{"compound": "Co₅Ni₃Fe₂", "space_group": "No. 38", "method": "HSE06", "DOS within ~0.2 eV of E_F [states/eV per atom]": 0.336, "spin polarization near the Fermi level [%]": -32.48, "largest on-site spin moment [Bohr magnetons]": 3.224}
{"compound": "TiMo4Al", "space_group": "C2/m", "system": "-0.75% uniaxial strain along [001]", "method": "PBEsol", "DOS within ~0.2 eV of E_F [states/eV per atom]": 0.818, "strain energy [meV atom⁻¹]": 0.741, "uniaxial stress σ (positive in tension) [GPa]": -1.948}
{"compound": "Gd3S2F4", "space_group": "I4/mmm", "system": "+3% uniaxial strain along [001]", "method": "r2SCAN", "remark": "doubtful: the average over energy may be far from the value at the Fermi level itself, and can even change the other way", "DOS within ~0.2 eV of E_F [states/eV per atom]": 1.163}
{"compound": "Ti₄CoPd", "space_group": "No. 123", "method": "r2SCAN+SOC", "DOS within ~0.2 eV of E_F [states/eV per atom]": 0.665, "largest on-site spin moment [Bohr magnetons]": 1.222, "maximum absolute m_orb over all atomic sites [Bohr magnetons]": 0.037}